DFT results

Within PBEsol, indium monobismuthide(100) surface (P4/nmm) (12.2 Å film) is found to have a specific surface energy of 0.5 J/m^2. Within PET-OMAD-S+D3(BJ) (machine-learned potential), the (11-20) surface of Al3NPAs (P3m1) (7.3 Å film) is found to have a specific surface energy of 0.7 J/m^2. Within MEAM (force field), dhcp cobalt metal(10-10) surface (8.6 Å film) is found to have a specific surface energy of 2.0 J/m^2. In the lab, Co (Fm-3m) shows a mean surface energy of 2.282 J/m² (high temperature, near melting point). SnSTe(001) surface (F-43m) (5.6 Å film) was studied in PBE, where its specific surface energy equals 0.1 J/m^2. PtLu2Li(110) surface (Fm-3m) (4.8 Å film) was studied in PBEsol, where its specific surface energy equals 1.1 J/m^2. ferroelectric orthorhombic zirconium oxide(100) surface (7.9 Å film) was studied in r²SCAN, where its specific surface energy equals 1.4 J/m^2. In experiments on ZrO2 (monoclinic, P21/c), the mean surface energy is 1.9 J/m² (surface enthalpy, derived from calorimetric data). Within MACE-MPA-0 (machine-learned potential), the (10-10) surface of Ni6Ge2P (P-62m) (5.3 Å film) is found to have a specific surface energy of 1.6 J/m^2. Within PBE, Hf2GeSi3(100) surface (C2) (6.6 Å film) (remark: doubtful: it includes the strain energy of another functional's geometry) is found to have a specific surface energy of 1.7 J/m^2. Within PBE, the (11-20) surface of LaYO3 (P3m1) (5.7 Å film) (remark: doubtful: it includes the strain energy of another functional's geometry) is found to have a specific surface energy of 1.1 J/m^2. Within PBE, the (11-20) surface of CdZnO2 (R3m) (3.4 Å film) is found to have a specific surface energy of 0.5 J/m^2. SnNiAg2(100) surface (Pmn21) (6.8 Å film) was studied in PBEsol, where its specific surface energy equals 1.0 J/m^2. copper(110) surface (3.9 Å film) was studied in PBE, where its specific surface energy equals 1.5 J/m^2. When Cu (Fm-3m) is measured, the mean surface energy is 1.7 J/m² (approximate, solid-vapour).